At the r²SCAN level, the W-N pair (W on Mo's site and interstitial N) in Mo in Im-3m (108-site supercell) shows a d(W–N) in the lowest-energy structure found of 4.85 Å.